Calculated properties

Formula; Space group; Method; Directionally averaged hole effective mass (harmonic mean) [m_0]
MoSeTe; P6̄m2; DFT (LDA); 0.756